DFT results

Ba$_{2}$GeSe$_{2}$TeS (#6) | r²SCAN (remark: doubtful: the cell and its end members may not have kept one structure) | formation energy referenced to the P21/m phases of Ba$_{2}$GeSe$_{2}$Te$_{2}$ and Ba$_{2}$GeSe$_{2}$S$_{2}$ 17.30 meV/atom